First-principles data

PBE+D3(BJ) run on AuAsPF (space group P3m1) finished: volume per atom = 20.7 A^3/atom